H2O on clean W(110), molecularly adsorbed at 0.88 per nm² by rev-vdW-DF2 → shortest O-W bond length between adsorbate and surface 2.29 Å
(0001) face of bare ruthenium, ordered monolayer of the thiol C12H23F3S (R-SH → RS* + ½ H2, R = 12,12,12-trifluorododecyl), areal density 3.97 nm⁻², 1-molecule supercell by r²SCAN+rVV10 on rev-vdW-DF2 geometries (remark: this kind of calculation missed its lab check; such changes were mostly too negative) → Φ_coated − Φ_uncoated -0.88 eV
amorphous SiO2 surface with an OH density of 4.1 nm⁻², reaction O-[C3H9Si]* + InCp → O-In* + [C3H9Si]C5H5 (InCp = (cyclopentadienyl)indium) at a full inhibitor layer of (dimethylamino)trimethylsilane (bound by SiMe3(NMe2) + H* → SiC3H9* + C2H7N; 2.8 per nm²), less one molecule per cell,, 10 Pa gas pressure, 1.45 nm² cell by transition-state theory on r²SCAN+rVV10 (remark: not checked against measurements; one patch of a glass that a learned potential made; the slab has a lower form; with estimated vibrations) → log10 of the net rate per site in s⁻¹ at 150 °C, ignoring competing reactions -23.9, log10 of the net rate per site in s⁻¹ at 250 °C, ignoring competing reactions -19.2, log10 of the net rate per site in s⁻¹ at 350 °C, ignoring competing reactions -16.0
amorphous In-Ga-Zn-O (In:Ga:Zn = 2:1:3), Ga atom (bonded to 5 O; to 4 O without the defect; 2.68 Å from the defect) at an O vacancy (charge +2; the missing O was bonded to 1 In, 1 Ga and 2 Zn; nearest metals Zn at 1.8 Å, In at 2.1 Å, Zn at 2.5 Å, Ga at 2.7 Å and Zn at 3.1 Å) by HSE06 on r²SCAN geometries (remark: such values missed their lab check; a learned potential made the glass; includes a lasting rearrangement of the glass) → ⁷¹Ga QCC (C_Q) 24.7 MHz
H-atom loss on electron ionization of gaseous CoHF (products: CoF⁺ + H + 2 e⁻) by PBE0-D3(BJ)//ωB97X-D3(BJ) (remark: not checked against measurements) → thermodynamic energy threshold E_thr at 0 K 11.52 eV
Ga-doped wurtzite Al0.67Sc0.33N with Ga on 16.7% of cation sites, film orientation (0001), 0% biaxial strain, Al24Sc16Ga8N48 simulation cell, one quasi-random structure by r2SCAN (remark: not checked against measurements) → lattice parameter a 3.273 Å, lattice parameter c 5.066 Å
an O vacancy in amorphous In-Zn oxide (In:Zn = 5:1), 19 sampled sites that can trap electrons, Fermi level at the conduction band minimum by HSE06 (relaxed in HSE06) (remark: a learned potential made the glass; not checked against measurements) → fraction of sites with stable charge state +2 84 %, fraction of sites with stable charge state 0 16 %
breaking of the silicon-silicon bond in Si(SiH3)F2-SiH3 (a molecular model of silicon) by the H2F3⁻ ion in water, 3 additional explicit water molecules, 1 M etchant, associative pathway, not the lowest path found by LC-ωPBE-D3(BJ)/SMD//B3LYP-D4 (remark: this method missed its lab check; rough, as a constrained structure stands in for a saddle) → free energy of activation ΔG_act (25 °C, max. rise from reactants or any prior minimum) 90.1 kJ mol⁻¹
Ir6 cluster on Pt(111), lowest-energy structure found, unreacted with the surface by r²SCAN+rVV10 (remark: this method missed its lab check; includes a change of the slab's own moment; the program warned about an electronic state) → energy per atom to break the cluster up completely into isolated adatoms on the surface 1.14 eV, detachment energy of one atom to an isolated adatom 1.72 eV
gaseous SeBr3, name: selenium tribromide by ωB97M-V without VV10//ωB97X-D3(BJ) (remark: not checked against measurements) → static isotropic electronic polarizability α_iso 17.0 Å^3
gas-phase reaction Al(N(CH3)2)2(hfac) → Al(N(CH3)2)2 + hfac, hfac: hexafluoroacetylacetonate by a collision-limit estimate on ωB97M-V//PBE0-D3(BJ) with Lindemann falloff (remark: not checked against measurements) → upper-limit log10 k (k in s⁻¹) at 300 °C with 100 Pa of N2 as bath gas -31.1
Nb (space group Im-3m, no. 229), F on an interstitial site at the 90° (edge) 1/2⟨111⟩ dislocation, 1/2⟨111⟩(110) slip system, dislocation line along ⟨112⟩, one defect every 8.0 Å along the dislocation by r²SCAN on PBEsol geometries (remark: this method missed its lab check in other metals) → binding energy to the dislocation (positive = attractive) 0.58 eV